First-principles data

Ba2SrV2O8 in R-3m was studied in r²SCAN, where its volume per atom equals 15.4 Å³/atom.

The (110) facet of TiTa2 in I4/mmm (13.9 Å film) was studied in CHGNet 0.3.0 (machine-learned potential), where its surface energy equals 1.66 J/m^2.

Hf2Nb16C15 in P1 (close pair) was studied in GGA-PBEsol (remark: doubtful: the reference from which the result counts may be unsound), where its pair binding energy (negative = bound) equals 0.134 eV.

Within PET-OMAD-S (machine-learned potential), a neutral vacant gallium site (site 1 of 5) in InGa5AlP7 in Imm2 (28-atom cell, from the pure elements) is found to have a formation energy of 4.26 eV.